zinc-blende SiC (3C, F-43m) with 6.25% V substitution on the Si sublattice (3.0×10²¹ dopants/cm³), neutral dopants in a periodic supercell, lattice constants fixed at the undoped r2SCAN values, -42m site symmetry, without SOC
functional: r2SCAN
remark: not checked against measurements; another form is close in energy, and other methods may prefer it
V contribution to the conduction band minimum: 13 %
energy of the minority-spin conduction band edge relative to the majority-spin edge: 0.035 eV